We ran r²SCAN+rVV10 on a surface O atom (bonded to 2 Hf, and to C of the adsorbate; level with the adsorbate-free surface's top heavy atom) beside intact adsorbed HCOOH on bare m-HfO<sub>2</sub>(001) surface (adsorption density 0.95 nm⁻²) (remark: the surface is metastable, as it has a lower form; at best metastable, as a reacted form is lower; a bond of the surface opens) and found that its minimum bond distance r<sub>min</sub>(O–Hf) is 2.12 Å, its maximum bond distance r<sub>max</sub>(O–Hf) is 2.22 Å and its O–C(ads) bond length is 1.40 Å.